DFT results

Task: estimate the DFT-r2SCAN result for hafnium tin carbide in R-3m, #166.
Answer: mean energy of the filled carbon 2p states measured from the Fermi level -4.10 eV

Q: What does r2SCAN+rVV10 give for Pu4C2Br5 in C2/m, #12?
A: The mean energy of the filled bromine 4p states measured from the Fermi level is -4.82 eV.

Task: estimate the DFT-r2SCAN result for Cu3AsSe2S2 in Fmm2, #42.
Answer: mean energy of the filled selenium 4p states measured from the Fermi level -3.86 eV, sulfur 3p occupation number per atom 4.7 and mean energy of the filled sulfur 3p states measured from the Fermi level -4.51 eV

Task: estimate the DFT-r2SCAN result for Sc3AsP2 in Pnma, #62.
Answer: mean energy of the filled phosphorus 3p states measured from the Fermi level -2.62 eV

Q: What does r2SCAN+rVV10 give for K4Pa3ZrTe8 in R-3m, #166?
A: The mean energy of the filled zirconium 4d states measured from the Fermi level is -2.32 eV, the tellurium 5s occupation number per atom is 1.7, the mean energy of the filled tellurium 5s states measured from the Fermi level is -11.61 eV, the tellurium 5p occupation number per atom is 4.6 and the mean energy of the filled tellurium 5p states measured from the Fermi level is -3.27 eV.

Q: What does DFT-r2SCAN give for LaPt3S4 in Pm-3n?
A: The mean energy of the filled sulfur 3p states measured from the Fermi level is -5.00 eV.

Task: estimate the r2SCAN+rVV10 result for InSb2Se in Cm, #8.
Answer: mean energy of the filled antimony 5p states measured from the Fermi level -3.29 eV, selenium 4p occupation number per atom 4.5 and mean energy of the filled selenium 4p states measured from the Fermi level -3.34 eV

Q: What does DFT-r2SCAN give for CuMn4AlSe8 in F-43m, #216?
A: The mean energy of the filled selenium 4p states measured from the Fermi level is -3.35 eV.

Q: What does DFT-r2SCAN give for Na2Ni2USe4 in P-1, #2?
A: The mean energy of the filled selenium 4p states measured from the Fermi level is -3.53 eV.

Task: estimate the DFT-r2SCAN result for Th2Mn2Ge2C in C2/m, #12.
Answer: mean energy of the filled germanium 4s states measured from the Fermi level -8.87 eV, germanium 4p occupation number per atom 3.1, mean energy of the filled germanium 4p states measured from the Fermi level -2.75 eV, carbon 2p occupation number per atom 3.3 and mean energy of the filled carbon 2p states measured from the Fermi level -3.26 eV

Q: What does r2SCAN+rVV10 give for CuInCrTe3 in P21/m, #11?
A: The mean energy of the filled chromium 3d states measured from the Fermi level is -2.19 eV, the tellurium 5s occupation number per atom is 1.8, the mean energy of the filled tellurium 5s states measured from the Fermi level is -11.40 eV, the tellurium 5p occupation number per atom is 4.4 and the mean energy of the filled tellurium 5p states measured from the Fermi level is -2.96 eV.

Task: estimate the DFT-r2SCAN result for Tm5Ge3C in P63/mcm, #193.
Answer: mean energy of the filled carbon 2p states measured from the Fermi level -1.86 eV

Task: estimate the DFT-r2SCAN result for ZrTi3C2Sb2 in P3m1, #156.
Answer: mean energy of the filled antimony 5s states measured from the Fermi level -10.03 eV, antimony 5p occupation number per atom 3.5 and mean energy of the filled antimony 5p states measured from the Fermi level -3.73 eV

Task: estimate the DFT-r2SCAN result for Na4CuPu3S8 in R-3m, #166.
Answer: mean energy of the filled sulfur 3p states measured from the Fermi level -2.74 eV

Q: What does r2SCAN+rVV10 give for RbMnNpS4 in P21/m?
A: The mean energy of the filled neptunium 5f states measured from the Fermi level is -0.95 eV, the sulfur 3p occupation number per atom is 4.6 and the mean energy of the filled sulfur 3p states measured from the Fermi level is -2.84 eV.

Q: What does DFT-r2SCAN give for Sc2AsP in P4/mmm, #123?
A: The mean energy of the filled phosphorus 3p states measured from the Fermi level is -2.57 eV.

Q: What does r2SCAN+rVV10 give for La8GeAs5 in I-4, #82?
A: The mean energy of the filled germanium 4p states measured from the Fermi level is -1.60 eV, the arsenic 4s occupation number per atom is 1.5, the mean energy of the filled arsenic 4s states measured from the Fermi level is -10.61 eV, the arsenic 4p occupation number per atom is 3.7 and the mean energy of the filled arsenic 4p states measured from the Fermi level is -2.75 eV.

Q: What does r2SCAN+rVV10 give for La3SbSe2 in P-3m1?
A: The mean energy of the filled antimony 5p states measured from the Fermi level is -2.37 eV, the selenium 4p occupation number per atom is 4.5 and the mean energy of the filled selenium 4p states measured from the Fermi level is -4.39 eV.

Q: What does r2SCAN+rVV10 give for HfTiTe3 in P21/m, #11?
A: The mean energy of the filled tellurium 5p states measured from the Fermi level is -3.53 eV.

Task: estimate the r2SCAN+rVV10 result for Bi3AsSe2 in C2/c, #15.
Answer: mean energy of the filled arsenic 4p states measured from the Fermi level -3.23 eV, selenium 4p occupation number per atom 4.5 and mean energy of the filled selenium 4p states measured from the Fermi level -3.73 eV

Q: What does r2SCAN+rVV10 give for La3PSe2 in Immm, #71?
A: The mean energy of the filled selenium 4p states measured from the Fermi level is -4.29 eV.

Task: estimate the DFT-r2SCAN result for La2MnVS6 in P21/c, #14.
Answer: mean energy of the filled vanadium 3d states measured from the Fermi level -2.22 eV, sulfur 3p occupation number per atom 4.7 and mean energy of the filled sulfur 3p states measured from the Fermi level -2.87 eV

Task: estimate the r2SCAN+rVV10 result for La6Bi2Te3Se in C2/m, #12.
Answer: mean energy of the filled selenium 4p states measured from the Fermi level -4.46 eV

Task: estimate the r2SCAN+rVV10 result for Ag3Sn4Te8 in C2/m, #12.
Answer: mean energy of the filled tellurium 5s states measured from the Fermi level -11.27 eV, tellurium 5p occupation number per atom 4.4 and mean energy of the filled tellurium 5p states measured from the Fermi level -2.77 eV

Task: estimate the r2SCAN+rVV10 result for Y4SiTeSe2 in P2/m.
Answer: mean energy of the filled tellurium 5p states measured from the Fermi level -4.34 eV, selenium 4p occupation number per atom 4.6 and mean energy of the filled selenium 4p states measured from the Fermi level -4.79 eV

Q: What does r2SCAN+rVV10 give for In3Te4 in C2/m, #12?
A: The mean energy of the filled tellurium 5p states measured from the Fermi level is -2.70 eV.

Q: What does r2SCAN+rVV10 give for Y5SnTe5 in C2/m, #12?
A: The mean energy of the filled tellurium 5s states measured from the Fermi level is -12.02 eV, the tellurium 5p occupation number per atom is 4.6 and the mean energy of the filled tellurium 5p states measured from the Fermi level is -3.64 eV.

Q: What does r2SCAN+rVV10 give for C20H8NiS12 in P-1, #2?
A: The mean energy of the filled sulfur 3p states measured from the Fermi level is -4.89 eV.

Q: What does DFT-r2SCAN give for La2Pd4InAs3 in P-4m2, #115?
A: The mean energy of the filled arsenic 4p states measured from the Fermi level is -3.66 eV.

Q: What does r2SCAN+rVV10 give for KAuPaTe4 in P21/m, #11?
A: The mean energy of the filled protactinium 5f states measured from the Fermi level is -1.51 eV, the tellurium 5s occupation number per atom is 1.8, the mean energy of the filled tellurium 5s states measured from the Fermi level is -11.42 eV, the tellurium 5p occupation number per atom is 4.3 and the mean energy of the filled tellurium 5p states measured from the Fermi level is -2.91 eV.

Q: What does r2SCAN+rVV10 give for CrSn3Se6 in R3, #146?
A: The mean energy of the filled selenium 4p states measured from the Fermi level is -3.10 eV.

Task: estimate the r2SCAN+rVV10 result for TlAg2TeBr8 in P2/m, #10.
Answer: mean energy of the filled tellurium 5s states measured from the Fermi level -11.86 eV, tellurium 5p occupation number per atom 2.9, bromine 4p occupation number per atom 5.3 and mean energy of the filled bromine 4p states measured from the Fermi level -2.70 eV